First-principles data

compound; space group; case; method; N(E) within ~0.2 eV of EF [states/eV per atom]; average vF [10⁵ m/s]; spin polarisation in the vicinity of the Fermi level [%]; largest atomic spin magnetic moment [μ_B]
tetragonal Mn3Al; No. 139; +2% biaxial strain in the (001) plane; DFT (r2SCAN); 0.591; 2.812; -60.26; 3.724